Simulation summary

rev-vdW-DF2 gives substitutional Bi on the S site in freestanding 1T-SnS2 monolayer (remark: such values missed their lab check) a transition level ε(0/+) measured from the VBM of 1.26 eV, a transition level ε(0/+) measured down from the CBM of 0.23 eV, a (+1/0) transition level referenced to vacuum of -5.69 eV, a transition level ε(-/0) measured from the VBM of 1.14 eV, a transition level ε(-/0) measured down from the CBM of 0.34 eV and a (0/-1) transition level referenced to vacuum of -5.80 eV. DFT (r2SCAN) gives cubic Zr3Hg (No. 223) (r²SCAN geometry) a resistivity–mean free path product, constant-λ approximation of 16.4 ×10⁻¹⁶ Ω m². HSE06 on r²SCAN geometries predicts that an O atom (bonded to 1 In and 2 Zn; 3.29 Å from the defect) at an O vacancy (charge +2; the missing O was bonded to 2 Ga and 1 Zn; nearest metals Zn at 2.1 Å, Ga at 2.7 Å, Ga at 2.9 Å, Ga at 3.3 Å and Ga at 3.3 Å) in amorphous In-Ga-Zn oxide (In:Ga:Zn = 1:2:1) (remark: such values missed their lab check; a learned potential made the glass; includes a lasting rearrangement of the glass) has a nuclear quadrupole coupling constant C_Q of ¹⁷O of 4.96 MHz. rev-vdW-DF2 gives the reaction Si2H6* → 2 SiH3* on Co/Si-terminated CoSi(100) (remark: not checked against measurements) a reaction energy with each species adsorbed separately of -0.26 eV. DFT (r2SCAN) predicts that an O atom (neighbours Ga at 1.87 Å (which has 3 O), Ga at 2.00 Å (5 O), In at 2.07 Å (4 O); 2.39 Å from the defect) at an O vacancy (charge +1; the missing O was bonded to 2 In, 1 Ga and 1 Zn; nearest metals Ga at 1.7 Å, In at 2.4 Å, Zn at 2.6 Å, In at 2.8 Å and Zn at 3.2 Å) in InGaZnO4 (amorphous) (remark: a learned potential made the glass; this form is never the stable one in HSE06) has a site-projected s spin magnetisation (PAW sphere) of 0.007 electrons and an atomic p spin population (PAW sphere) of 0.062 electrons. rev-vdW-DF2 gives the reaction NO* → N* + O* on Ni(111) (remark: this method missed its lab check) an activation energy from the adsorbed reactant of 1.33 eV. transition-state theory on optB88-vdW//r²SCAN+rVV10 predicts that the reaction Ru(tmm)(CO)3 → Ru(tmm)(CO)2* + CO* (Ru(tmm)(CO)3 = tricarbonyl(trimethylenemethane)ruthenium) at a full inhibitor layer of HCOOH (bound by HCOOH → CHO2* + ½ H2; 5.6 per nm²), less one molecule per cell, on pristine TiN(100) (at a gas pressure of 10 Pa, in a 1.78 nm² simulation cell) (remark: not checked against measurements; from a constrained structure, not a true saddle; its electronic state is in doubt; the product can fall back, so it assumes a further step that takes 1 s; the top may be a constrained point on the way into the layer; with estimated vibrations) has a log10 of the net rate per site in s⁻¹ at 150 °C, for this reaction in the absence of competing ones of -12.7, a log10 of the net rate per site in s⁻¹ at 250 °C, for this reaction in the absence of competing ones of -12.9 and a log10 of the net rate per site in s⁻¹ at 350 °C, for this reaction in the absence of competing ones of -13.0. transition-state theory with Eckart tunneling on ωB97M-V//ωB97X-D3(BJ) gives the protolytic elimination of HCl from ZnCl2 + HCOOH to form Zn(HCOO)Cl in the gas phase (remark: this method missed its lab check on rates) a log10 of the reaction efficiency k/k_coll at 100 °C in the high-pressure limit of -5.5, a log10 of the reaction efficiency k/k_coll at 200 °C in the high-pressure limit of -5.1, a log10 of the reaction efficiency k/k_coll at 300 °C in the high-pressure limit of -4.9 and a log10 of the reaction efficiency k/k_coll at 400 °C in the high-pressure limit of -4.7. HSE06 on r²SCAN geometries predicts that an In atom (bonded to 5 O; to 6 O without the defect; 3.61 Å from the defect) at interstitial H (charge -1; as a hydroxyl; nearest metals Ga at 2.5 Å, In at 2.7 Å, Ga at 2.8 Å, In at 3.0 Å and Zn at 3.1 Å) in amorphous In-Ga-Zn oxide (In:Ga:Zn = 1:1:2) (remark: such values missed their lab check, which had only other elements; a learned potential made the glass; the structure isn't a minimum in HSE06; metals trap two of the electrons, and in HSE06 such forms are almost never as stable as charge +1; includes a lasting rearrangement of the glass) has an indium-115 quadrupolar coupling C_Q of 280 MHz. ωB97M-V/SMD//B3LYP-D4 with 12 explicit outer waters predicts that [Cu(C2H5O7P2)(OH)(H2O)2]2- in aqueous media (square pyramidal, doublet, ligand bound by 2 phosphoryl O, protonated at alcohol O and phosphoryl O; ligand, in any protonation state: 1-hydroxyethane-1,1-diphosphonate) has a total IAO charge on the outer water molecules of -0.56 e. HSE06 on r²SCAN geometries gives an O atom (neighbours Ga at 1.83 Å (which has 4 O), Zn at 1.97 Å (3 O), In at 2.12 Å (5 O); H at 2.08 Å; 2.08 Å from the defect) at an O vacancy holding two H (charge +1; as two H on metals; the missing O was bonded to 1 In, 1 Ga and 2 Zn; nearest metals Ga at 1.7 Å, Zn at 1.9 Å, Zn at 2.3 Å, In at 2.8 Å and Zn at 3.5 Å) in amorphous phase of In-Ga-Zn-O with 1:3:2 cation stoichiometry (remark: a learned potential made the glass; this form is never the stable one in HSE06) a ¹⁷O isotropic hyperfine coupling constant of -101 MHz, a ¹⁷O hyperfine tensor eigenvalue closest to zero of -68.0 MHz, a principal value of A(¹⁷O) with the second-largest magnitude of -69.0 MHz and a ¹⁷O HFC tensor principal value of greatest magnitude of -167 MHz. B3LYP-D4/C-PCM gives the second transition state in the aqueous cleavage of the Si-H bond of SiHF2-H by HF2⁻ (3 further explicit waters, etchant at 1 mol/L, associative path; at this point: Si-F forms and H transfer) a Si–H distance to the leaving group of 1.491 Å, a magnitude of the imaginary wavenumber of 204 1/cm, a d(Si–F) of the forming bond of 2.218 Å and a ∠(incoming group···central atom–leaving group) of 81 deg. BEEF-vdW on rescaled rev-vdW-DF2 geometries gives a single silicon solute atom on a substitutional site 2.3 Å below the (111) surface of palladium (remark: the same calculation in rev-vdW-DF2 missed its lab check on pure metals) a substitution energy E_sub (Si on the Pd site, elemental solid reference states) of -1.83 eV and a segregation energy relative to the equivalent site 4.5 Å below the surface (negative if this site is favored) of -0.06 eV. r²SCAN+rVV10 predicts that tetrakis(dimethylamido)hafnium adsorbed on a full inhibitor layer of butylphosphonic acid (bound by BuPO3H2 + H* → PC4H10O3* + H2; 5.1 per nm²) on 2×1-reconstructed Si(100) with both atoms of each dimer terminated by one H apiece (1.18 nm² surface unit cell) (remark: not checked against measurements) has an E_ads of the molecule (negative = bound) of -0.74 eV. CCSD(T)//ωB97X-D3(BJ) gives the gas-phase ion-pair formation e⁻ + MnCl(CO)2 → MnCl(CO)⁻ + CO⁺ + e⁻ (remark: not checked against measurements) a 0 K thermochemical threshold energy of 13.39 eV. r²SCAN on r²SCAN+rVV10 geometries predicts that a surface Rh atom (bonded to 9 Rh, and to C and Al of the adsorbate; 0.2 Å above the adsorbate-free surface's top heavy atom; one of 2 alike) beside intact adsorbed AlMe3 on bare Rh(111) (coverage 1.01 per nm²) has a ground-state partial charge on Rh from Bader analysis of -0.18 e and a q_Bader(Rh) with the core hole (hole charge included) of -0.24 e. scalar-relativistic r²SCAN gives the isolated neutral H–V diatomic system (different orbitals for different spins, lowest state found) a spin-squared expectation value ⟨S²⟩ at 0.25 Å of 6.00, a spin-squared expectation value ⟨S²⟩ at 0.3 Å of 6.00, a spin-squared expectation value ⟨S²⟩ at 0.35 Å of 6.00, a spin-squared expectation value ⟨S²⟩ at 0.4 Å of 6.00, a spin-squared expectation value ⟨S²⟩ at 0.45 Å of 6.00 and a spin-squared expectation value ⟨S²⟩ at 0.5 Å of 6.00. HSE06 (partly with r²SCAN force constants) + T-matrix and Boltzmann transport predicts that interstitial B in C (Fd-3m) (neutral, 1 unpaired electron, 1e20 defects/cm³) (remark: the same calculation in r2SCAN missed its lab check; leaves out scattering by the defect's spin or reorientation; from a small supercell, whose images affect the defect strongly) has a phonon thermal conductivity k_ph at 300 K for a Casimir length of 20 nm of 61.9 W/(m K), a phonon thermal conductivity k_ph at 300 K for a Casimir length of 100 nm of 160 W/(m K) and a phonon thermal conductivity k_ph at 300 K for a Casimir length of 1000 nm of 314 W/(m K). ωB97M-V//ωB97X-D3(BJ) gives the gas-phase dissociation InMe2(NHtBu)⁻ → InMe(NHtBu) + CH3⁻ (remark: not checked against measurements) a dissociation energy (T = 0 K) of 3.00 eV. LAK on r²SCAN geometries predicts that a Zn atom (bonded to 4 O; 2.72 Å from the defect) at interstitial H (charge -1; as a hydroxyl; nearest metals Ga at 2.4 Å, In at 2.6 Å, Zn at 2.7 Å, In at 2.7 Å and In at 2.9 Å) in amorphous phase of In-Ga-Zn-O with 3:1:2 cation stoichiometry (remark: such values missed their lab check; a learned potential made the glass; metals trap two of the electrons, and in HSE06 such forms are almost never as stable as charge +1; includes a lasting rearrangement of the glass) has a zinc-67 quadrupolar coupling C_Q of 20.8 MHz. HSE06-D3(BJ)//r²SCAN+rVV10 predicts that the reaction Hf(NEtMe)4 → HfC12H32N4(H)* (in which the surface's O-H bond parts, with what it took from the surface in brackets; Hf(NEtMe)4 = tetrakis(ethylmethylamido)hafnium) at a full inhibitor layer of aniline (bound by aniline + OH* → C6H6N* + H2O; 4.2 per nm²), less one molecule per cell, on amorphous HfO2 with 6.7 OH per nm² (1.19 nm² cell) (remark: not checked against measurements; one patch of a glass that a learned potential made) has a ΔE_TS (vs. separated reactants) of -0.72 eV, a transition-state energy difference between the inhibited and uninhibited surfaces (inhibited − uninhibited, each at its best site) of 1.03 eV and a ΔE_rxn (separated reactants → adsorbed products) of -1.18 eV. RPBE//rev-vdW-DF2 gives the SiF2CH3* → CH3* + SiF2* step on the Ni-terminated (100) facet of δ-Ni2Si, indexed with b < a < c (remark: no saddle was found on the path) a maximum energy along the proposed reaction path, relative to the adsorbed reactant of 0.56 eV. r²SCAN on PBEsol geometries gives TiSi2 in the amorphous state (prepared by the melt-quenching technique) (remark: a learned potential made the glass) an electronic density of states at the Fermi energy of 0.46 states/(eV atom) and an energy above the Fddd crystal of 0.266 eV/atom. CCSD(T)//ωB97X-D3(BJ) gives the gas-phase electron–SnI4 collision process yielding the SnI3⁺ fragment ion, a neutral I atom and 2 free electrons (remark: not checked against measurements) a 0 K thermochemical threshold energy of 9.88 eV. a collision-limit estimate on r²SCAN-D4//PBE0-D3(BJ) gives the gas-phase reaction Hf(MeCp)(OMe)3 → Hf(MeCp)(OMe)2 + OMe (remark: not checked against measurements) an upper limit of log10 k∞ (k∞ in s⁻¹) at 200 °C of -29.4, an upper limit of log10 k∞ (k∞ in s⁻¹) at 300 °C of -20.8 and an upper limit of log10 k∞ (k∞ in s⁻¹) at 400 °C of -14.8. ωB97M-V//ωB97X-D3(BJ) gives gaseous ReCl (name: rhenium monochloride) (remark: a ground state's spin is unsure) a spin-state electronic energy gap (septet minus quintet) of 0.16 eV. CCSD(T)//ωB97X-D3(BJ) gives the reaction SiBrI3(g) → SiBrI2(g) + I(g) (remark: not checked against measurements) a bond dissociation energy at 0 K of 2.79 eV. rev-vdW-DF2 predicts that O in place of one Cu atom 5.4 Å below the Cu(100) surface (O relaxes off the site) (remark: this method missed its lab check on pure metals) has a substitutional formation energy E_f (μ_O from gaseous H2O minus H2, μ_Cu from bulk solid Cu) of 2.55 eV. r²SCAN+rVV10 gives the etch step (*O)3SiBr + HF(g) → (*O)3SiF + HBr(g) (HF replacing Br) on (101) surface of α-cristobalite SiO2 with a single-silanol density of 4.9 nm⁻² (1.63 nm² supercell) (remark: charges from the smooth valence density) a Bader charge of the reacting Si atom at the transition state of 3.15 e, a Bader charge of the reacting Br atom at the transition state of -0.60 e, a Bader charge of the reacting F atom at the transition state of -0.82 e and a Bader charge of the reacting H atom at the transition state of 0.69 e. PBEsol + Boltzmann transport with a constant mean free path predicts that Nb4AlC3 MAX phase (r²SCAN geometry) (remark: the same calculation in r2SCAN missed its lab check; so anisotropic that a polycrystal's value can lie far from the mean) has a Hall carrier concentration n_H at 295 K (from the magnitude of the mean R_H) of 0.624 ×10²² cm⁻³ and a Hall-effect mobility at 295 K per nm of carrier mean free path of 4.42 cm² V⁻¹ s⁻¹. B2GP-PLYP-D3(BJ)//ωB97X-D3(BJ) predicts that gaseous ZnMe(tBu) (name: (tert-butyl)(methyl)zinc) (remark: not checked against measurements) has an adiabatic IE of 7.72 eV. r²SCAN-D4//ωB97X-D3(BJ) gives the reactant complex of the gas-phase protolysis Ir(C2H4)2Cp + HCOOH → Ir(C2H4)2(HCOO) + CpH (singlet) (remark: not checked against measurements) an enthalpy relative to the separated reactants at 298 K of -40.3 kJ/mol.